Simulation summary

the Σ5 (310)[001] symmetric tilt GB in CsCl-type RuAl with Mg on Ru sites (1.18 solute atoms per nm²) was studied in DFT (r2SCAN) (remark: not checked against measurements), where its segregation energy from the same sort of site in bulk RuAl (negative if bound) (most stable site) equals -1.07 eV.